Simulation summary

Task: estimate the r2SCAN meta-GGA result for an O atom (bonded to 3 In and 1 Zn; 2.91 Å from the defect) at interstitial H (charge +1; as a hydroxyl; nearest metals Zn at 2.3 Å, Zn at 2.4 Å, In at 2.6 Å, Zn at 2.7 Å and Ga at 2.9 Å) in low-density a-InGaZnO4 model with ρ = 4.75 g·cm⁻³ (remark: not checked against measurements; a learned potential made the glass; without the cell's charged background, about 0.2 eV higher per unit of positive charge; with the core hole its sign may differ).
Answer: initial-state O 1s core-level binding energy shift relative to the O average in the defect-free film 0.25 eV and ΔE_B(O 1s, initial state) with respect to the same site in the defect-free cell 0.25 eV

Q: What does HSE06-D3//r2SCAN+rVV10 give for HfCl4 on unpassivated InAs(110) (molecular adsorption, coverage 0.64 nm⁻²) (remark: the same calculation in r2SCAN+rVV10 missed its lab check)?
A: The adsorption energy, defined as E(adsorbate/surface) − E(surface) − E(free adsorbate) is -1.54 eV.

Q: What does LAK on r2SCAN+rVV10 geometries give for S-site-doped 2H-MoS2 (P63/mmc) with an atomic ratio P/(S + P) of 2.08% (7.7×10²⁰ cm⁻³) (bulk layered structure, periodically repeated neutral impurities, r2SCAN+rVV10 lattice of the pure host, spin-orbit coupling not included) (remark: the same calculation in HSE06 missed its lab check)?
A: The hole Drude effective mass is 0.887 m0 and the intraband plasma frequency is 1.09 eV.

Task: estimate the HISS result for interstitial H near the interface of monoclinic HfO2(001) on amorphous SiO2 (2.3 Å into the monoclinic HfO2 from interface 2, bonded to 1 O at charge +1, bonded to 2 Hf at charge -1, Fermi level at the VBM of monoclinic HfO2, against H2 molecules) (remark: one site in one model; its depth differs with its charge; not checked against measurements).
Answer: formation energy (q = +1) -4.42 eV and formation energy (q = -1) 5.58 eV

Task: estimate the one-shot HSE06 on r2SCAN+rVV10 orbitals and geometries result for an unsupported monoclinic θ-Al2O3(100) film (C2/m, 6 cation layers) (2×1 slab supercell, top and bottom each binding 1 NH3 per 33 Å² cell, (hkl) in the 11.8 × 2.9 × 5.6 Å setting) (remark: not checked against measurements; sensitive to the arrangement of H; the k-mesh can miss a band edge).
Answer: E_ea relative to the bulk conduction-band edge (mean of both sides) -1.36 eV

Q: What does r2SCAN ΔSCF on r2SCAN+rVV10 geometries give for a Mo atom (in ClMoO2; bonded to 2 O and Cl, and to 3 O of the surface) of the adsorbed product of the step MoO2Cl2 → MoO2Cl* + Cl* on bare rutile SnO2(110) (coverage 0.78 per nm²) (remark: its lab check passed, but had no case like this; its calibration, in a metal, may not carry over; the product may have lower forms; less sure, as electrons probably drifted into a level that the hole pulls down; functionals disagree widely; less sure for a transition metal in a compound)?
A: The Mo 3d5/2 binding energy (referenced to the vacuum level of the adsorbate-free surface, calibrated to one measured line) is 238.97 eV.

Q: What does r2SCAN meta-GGA give for an In atom (bonded to 6 O; 3.81 Å from the defect) at an O vacancy (charge 0; the missing O was bonded to 4 In; nearest metals In at 1.5 Å, In at 2.1 Å, In at 2.2 Å, In at 2.6 Å and Zn at 3.7 Å) in amorphous indium gallium zinc oxide with an atomic ratio of In:Ga:Zn = 5:1:6 (remark: not checked against measurements; a learned potential made the glass; with the core hole its sign may differ)?
A: The initial-state In 1s core-level binding energy shift relative to the In average in the defect-free film is -0.38 eV and the ΔE_B(In 1s, initial state) with respect to the same site in the defect-free cell is -0.05 eV.

Q: What does B2GP-PLYP-D3(BJ)//ωB97X-D3(BJ) give for the reaction CH2Cl2(g) → CHCl2(g) + H(g) (remark: not checked against measurements)?
A: The ΔE_diss(0 K) is 3.97 eV.

Q: What does scalar-relativistic r2SCAN give for an isolated neutral Sr–Au atom pair (μ < 0 if Au is δ−, lowest-energy electronic solution found)?
A: The electric dipole moment μ(r = 1.4 Å) is -6.69 D, the electric dipole moment μ(r = 1.5 Å) is -6.90 D, the electric dipole moment μ(r = 1.6 Å) is -0.21 D, the electric dipole moment μ(r = 1.8 Å) is -0.53 D, the electric dipole moment μ(r = 2 Å) is -0.86 D and the electric dipole moment μ(r = 2.2 Å) is -1.34 D.

Q: What does LAK + Landauer transport give for the (111)_fcc/(0001)_hcp interphase boundary between Au and Ru (written bottom/top, 13:16 surface unit cells matched, mismatch strain up to 1.4%, each crystal twisted by 14° from the previous one (close-packed rows)) (remark: the same calculation in r2SCAN missed its lab check; an idealized interface)?
A: The specific resistance is 1.37 fΩ m², the 1 − T̄ for electrons incident from the lower Au (T̄ = mean transmission probability) is 47.9 %, the average electron reflection coefficient, incident from the top Ru is 73.9 % and the G/A (Landauer) is 0.4460 ×10¹⁵ S/m².

Task: estimate the rev-vdW-DF2 result for atomic aluminum overlayer on the iridium (111) surface (1.03 nm² of surface per periodic cell).
Answer: work function at a coverage of 1.0 per nm² 5.18 eV, mean net charge per adsorbate from Bader analysis, coverage 1.0 per nm² 1.35 e, work function at a coverage of 3.9 per nm² 4.85 eV, mean net charge per adsorbate from Bader analysis, coverage 3.9 per nm² 1.16 e, work function at a coverage of 5.8 per nm² 4.51 eV and mean net charge per adsorbate from Bader analysis, coverage 5.8 per nm² 1.17 e

Task: estimate the r2SCAN+rVV10 result for m-HfO2 (P21/c) (epitaxially strained to the (111) plane of the polar phase at -3% biaxial strain, in its own lowest-energy orientation) (remark: the monoclinic phase is strongly distorted).
Answer: CN_eff(Hf) 6.4, mean bond length around Hf 2.104 Å, CN_eff(O) 3.3 and mean bond length around O 2.109 Å

Task: estimate the ωB97X-D3(BJ) result for the transition state of the gas-phase ligand exchange Pt(MeCp)(CH3)3 + SiH2I2 → Pt(MeCp)(CH3)2I + SiH2ICH3 (singlet-state reaction).
Answer: length of the developing silicon–carbon bond 1.99 Å and Si–C Mayer bond order (forming bond) 0.92

Task: estimate the r2SCAN+rVV10 result for polar o-HfO2 co-doped on the cation sublattice with Ba (3.12%) and Nb (6.25%) (stress-free, Hf29Nb2BaO64 SQS supercell, one configuration) (remark: not checked against measurements).
Answer: average high-frequency dielectric constant ε_∞ 4.85

Q: What does RPBE//rev-vdW-DF2 give for the reaction SiH2OCH(CH2N(CH3)2)(CH3)* → SiHOCH(CH2N(CH3)2)(CH3)* + H* on Ni/Si-terminated NiSi(010) (axes b < a < c) (remark: further bonds break past the saddle)?
A: The E_TS − E_IS, with the adsorbed reactant as initial state is 0.21 eV.

Q: What does PBEsol on HSE06 geometries give for interstitial Hf in diamond cubic Si (Fd-3m) (charge +1, spin 3/2, about Td symmetry, nucleus: Si with 4 Si at 2.35 to 2.36 Å, 5.96 Å from the atom with the most spin, mean of 12 alike) (remark: the isotropic part lacks core polarization)?
A: The isotropic hyperfine interaction with the ²⁹Si nucleus is -4.97 MHz and the ²⁹Si anisotropic HFCC A_aniso (A∥ = A_iso + 2A_aniso) is -0.32 MHz.

Task: estimate the CCSD(T)//PBE0-D3(BJ) result for the gas-phase reaction SnH3(NEt2) → SnH2(NEt2) + H.
Answer: bond dissociation enthalpy, ΔH_298 301.0 kJ/mol

Task: estimate the LAK on r2SCAN geometries result for an In atom (bonded to 5 O at 2.07 to 2.41 Å) in amorphous In-Ga-Zn oxide (In:Ga:Zn = 3:1:2) (defect-free, quenched sample 4) (remark: such values missed their lab check, which had only other elements; a learned potential made the glass; the sign means little, as η is near 1).
Answer: ¹¹⁵In NQCC (C_Q) -266 MHz

Q: What does r2SCAN + harmonic transition-state theory give for a Si3≡C• dangling bond near the SiO2/4H-SiC polar-face interfaces, model 4 (0.8 Å into the 4H-SiC from interface 2, the C face, (000-1), of 4H-SiC against SiO2, total charge 0, reaction: C• + H2 → C-H + H) (remark: one path at one site in one model; only H's modes are counted; no tunnelling; the same calculation in HSE06 missed its lab check)?
A: The k_f,H/k_f,D at 125 °C is 4.5, the k_f,H/k_f,D at 400 °C is 2.9, the H/D KIE for the reverse step at 125 °C is 2.8 and the H/D KIE for the reverse step at 400 °C is 2.0.

Q: What does optB88-vdW//r2SCAN+rVV10 give for the reaction MoCl5 → MoCl4* + Cl* at a full inhibitor layer of aniline (bound by aniline + OH* → C6H6N* + H2O; 2.7 per nm²), less one molecule per cell, on amorphous MoO3 with an OH density of 4.1 nm⁻², as a model of native Mo oxide (cell footprint 1.46 nm²) (remark: not checked against measurements; its electronic state is in doubt; one patch of a glass that a learned potential made)?
A: The reaction energy from the separated reactants to the adsorbed products is -1.59 eV.

Q: What does optB88-vdW//rev-vdW-DF2 give for the reaction H2* → 2 H* on Si-terminated CoSi2(111) precovered with 13.5 Si per nm² (1.12 nm² of surface per periodic cell) (remark: not checked against measurements)?
A: The ΔE of reaction with adsorbates at infinite separation is -0.72 eV.

Task: estimate the ωB97M-V//ωB97X-D3(BJ) result for the gas-phase dissociation SnMe2(vinyl)⁺ → SnMe(vinyl) + CH3⁺ (remark: not checked against measurements).
Answer: ΔE_diss(0 K) 5.08 eV

Task: estimate the HSE06 hybrid DFT result for wz-GaN with O impurities on 12.5% of anion lattice sites, compensated by vacancies on 4.17% of cation lattice sites (variable-cell relaxation to zero stress, Ga46N42O6 supercell) (remark: not checked against measurements).
Answer: lattice parameter a 3.185 Å and lattice constant c 5.171 Å

Task: estimate the B3LYP-D4/C-PCM with 12 explicit outer waters result for [Au(C2O4)(OH)(H2O)](aq) (square planar, singlet, ligand bound by 2 carboxyl O; ligand, in any protonation state: oxalate).
Answer: mean Au–O_carboxyl distance 2.015 Å, mean Au–O(hydroxo) distance 1.968 Å, mean Au–O(aqua) distance 2.015 Å, hydrogen-bond number N_HB (donor: solute, acceptor: outer waters) 3 and number of hydrogen bonds accepted from outer-sphere water molecules 3

Q: What does ωB97X-D3(BJ) give for gaseous MoCl(NCMe)⁻ (quintet, anion of: (acetonitrile)chloromolybdenum)?
A: The Hirshfeld charge of the molybdenum atom is 0.11 e, the Hirshfeld charge of the chlorine atom is -0.50 e, the Hirshfeld charge on the acetonitrile ligand is -0.61 e, the Hirshfeld spin population on the Mo atom is 4.36, the Hirshfeld spin population on the Cl atom is 0.13 and the Hirshfeld spin population on the acetonitrile ligand is -0.49.

Task: estimate the PBE0-D3(BJ) result for gaseous Fe(tfac)2 (tfac: trifluoroacetylacetonato).
Answer: dipole moment 4.12 D, HOMO level -6.36 eV, theoretical HOMO-LUMO energy gap 4.17 eV, ZPVE 473.1 kJ/mol, S°_298 661 J/(mol K) and harmonic frequency of the strongest IR band 1654 1/cm

Q: What does ωB97M-V//ωB97X-D3(BJ) give for the gas-phase dissociative ionization e⁻ + Ga(OEt) → Ga⁺ + OEt + 2 e⁻ (remark: not checked against measurements; a structure keeps a stray imaginary mode)?
A: The thermodynamic threshold energy at 0 K is 9.90 eV.

Q: What does LAK + Boltzmann transport with a constant mean free path give for Cu4Sc3Si4 (Immm) (r2SCAN-optimized geometry with lattice parameters a < b < c) (remark: the same calculation in r2SCAN missed its lab check; a component's sign depends on the scattering that is assumed; so anisotropic that a polycrystal's value can lie far from the mean)?
A: The ordinary Hall coefficient for B ∥ a and ω_cτ ≪ 1 at 295 K (R_H < 0 for electrons) is 8.20 ×10⁻¹⁰ m³/C, the ordinary Hall coefficient R_0 at 295 K in a weak field parallel to b (negative for electron-like carriers) is 1.98 ×10⁻¹⁰ m³/C, the ordinary Hall resistivity per unit field ρ_H/B at 295 K for weak B along c (negative for electron-like conduction) is 12.5 ×10⁻¹⁰ m³/C and the ordinary Hall effect (OHE) coefficient averaged over orientations at 295 K (weak field, negative for electrons) is 7.55 ×10⁻¹⁰ m³/C.

Task: estimate the r2SCAN-D4//ωB97X-D3(BJ) result for the gas-phase dissociation InMe2(CH2Ph) → InMe2 + CH2Ph (remark: not checked against measurements).
Answer: ΔE_diss(0 K) 1.96 eV

Q: What does a collision-limit estimate on ωB97M-V//PBE0-D3(BJ) give for the gas-phase reaction Hf(NEtMe)4 → Hf(NEtMe)3 + NEtMe (remark: not checked against measurements)?
A: The maximum possible log10 k∞ at 200 °C, k∞ in s⁻¹ is -23.3, the maximum possible log10 k∞ at 300 °C, k∞ in s⁻¹ is -15.6 and the maximum possible log10 k∞ at 400 °C, k∞ in s⁻¹ is -10.3.

Task: estimate the PBE0-D3(BJ) on r2SCAN+rVV10 geometries result for the reaction B-C + HF → B-F + H-C of one molecule with one B-C bond in non-crystalline SiBCN with 8 atom % H (represented by Si28B24N54C8H10) (at one representative 1.78 Å B–C bond, attacked B coordinated by 3 N and 1 C, leaving C by 3 B and 1 Si at 81°, 94° and 122° to that bond) (remark: the same calculation in r2SCAN+rVV10 missed its lab check on reaction energies; the glass is a bond-switching model; this glass's gap and easiest reactions may be those of defects; the molecule splits at another bond first).
Answer: ΔE_rxn (vs. free molecule + empty glass, negative = favourable) -0.13 eV

Task: estimate the ωB97M-V//ωB97X-D3(BJ) result for gaseous Nb(SH)4 (name: tetrakis(sulfanyl)niobium).
Answer: Nb 4d character of the orbital vacated on vertical ionization 81 %, H 1s character of the orbital vacated on vertical ionization 8 %, S 3p character of the orbital vacated on vertical ionization 6 % and RMS radius of the vertically ionized orbital 1.6 Å